Calculated properties

Compound  System  Functional  Remark  Most stable defect charge state with the Fermi energy at the amorphous HfO₂ valence-band edge [e]  Thermodynamically stable charge state for EF at the a-HfO₂ CBM [e]
interstitial-type H defect near the boundary of non-crystalline HfO₂ on non-crystalline SiO₂  within amorphous HfO₂, 0.8 Å off interface 1, attached to 1 O in charge state q = +1, to 2 Hf in charge state q = -1  TASK  one site in one model; shallow levels aren't counted  1  -1